First-principles data

Formula; Symmetry; Case; Theory; Result
Mo2PtAg; Pmm2, orthorhombic; ε_[010] = -3.6%, uniaxial; DFT (LDA); "longest distance from Ag to its first shell of neighbours 2.859 Å; mean transverse strain 1.076 %"
WMo; R-3m, rhombohedral; P = 12 GPa; DFT (PBEsol); "density of states within about 0.2 eV of the Fermi level 0.748 states/eV per atom; mean Fermi velocity 7.021 10⁵ m/s"